Simulation summary

formula  symmetry  case  functional  remark  result
BaCa3Sr4Cd8  R3m  -  DFT (PBEsol)  -  theoretical band-gap energy 0.00 eV
Zr2WTi2C5  No. 166  Si(C) defect (next to 6 Ti), 1 in every 20 substituted  DFT (PBEsol)  -  mean density of states in a window of roughly ±0.4 eV centred on E_F 0.272 states/eV per atom
Ba2LaTaO6  No. 148  Sr(Ta) defect, 1 in every 4 substituted  WC  doubtful: it includes the strain energy of another functional's geometry  ΔE_sub 9.20 eV
VZnGa2  No. 119  -  DFT (r2SCAN)  doubtful: it includes the strain energy of another functional's geometry  formation energy -0.15 eV per atom